First-principles data

InP (P6_3mc), IDB*-type inversion domain boundary on the (10-10) plane, image separation of 29 Å
functional: HSE06 on r2SCAN geometries
remark: not checked against measurements
calculated bandgap of the fault-free crystal: 1.414 eV

gas-phase reaction HfI4 + B(OH)(OSiH3)2 → Hf(OB(OSiH3)2)I3 + HI, second reactant: a molecular model of boron's hydroxyl; surface modeled: silica
functional: ωB97X-D3(BJ)
remark: the new group bends back onto the metal, which a surface may not allow
d(Hf–O) of the new bond in the first product: 1.99 Å
Mayer bond order of the new Hf-O bond in the first product: 0.97
Hirshfeld partial charge on the Hf atom of the first product: 0.54 e

gaseous Ru(CO)3, name: tricarbonylruthenium
functional: CCSD(T)//ωB97X-D3(BJ)
remark: not checked against measurements
vertical ionization energy: 8.19 eV
adiabatic ionisation potential (AIP): 7.53 eV
electron affinity (vertical): 1.50 eV
EA (adiabatic): 1.79 eV
vertical photodetachment energy of the anion: 2.12 eV

hydroxylated (010)-oriented β-Ga2O3 surface with 5.8 × 10¹⁴ terminal and 5.8 × 10¹⁴ bridging OH per cm², band of the torsion of OH bonded to Ga (the higher in wavenumber of 2 such; 2 modes per cell), computational cell 1.4 nm² in area
functional: DFT (PBEsol)
remark: such values missed their lab check in r2SCAN+rVV10
intensity-weighted harmonic frequency ΣI_iω_i/ΣI_i: 789 cm^-1

MoOBr2 adsorbed on Si-terminated tetragonal MoSi2(112)
functional: detailed balance with unit sticking on RPBE//rev-vdW-DF2
remark: the same calculation in rev-vdW-DF2 missed its lab check on binding energies; some starts fell apart, so it may be short-lived
log10 k_des (s⁻¹) at 200 °C: -9.1
log10 k_des (s⁻¹) at 300 °C: -4.3
log10 k_des (s⁻¹) at 400 °C: -0.9

gas-phase dissociation BCl2(NEtMe) → BCl2 + NEtMe
functional: B2GP-PLYP-D3(BJ)//ωB97X-D3(BJ)
remark: not checked against measurements
bond dissociation energy at 0 K: 5.32 eV

Ti5Si3 (P6_3/mcm), interstitial O diffusion, highest saddle point along the three-dimensional migration path, O adjacent to 2 Si and 3 Ti
functional: r2SCAN meta-GGA
lower local-mode energy ħω_⊥ of oxygen transverse to the path (frozen host): 47 meV
higher O vibrational frequency ħω normal to the jump path in a rigid host lattice: 68 meV

clean molybdenum (110) surface, MoO2Cl2 adsorbed on a full inhibitor layer of methanesulfonic acid (bound by MeSO3H → CH3SO3* + ½ H2; 5.9 per nm²), less one molecule per cell,, 1.54 nm² of surface per supercell
functional: optB88-vdW//r2SCAN+rVV10
remark: not checked against measurements; the reference layer relaxed to a lower form
E_ads of the molecule (negative = bound): -1.32 eV